formula	space group	theory	CBM effective mass [m_e]	experimental value
diarsenic triselenide (As$_{2}$Se$_{3}$)	P-3m1	HSE06+D3	0.14	As2Se3 (phase not stated): electron mass = 0.36 m_e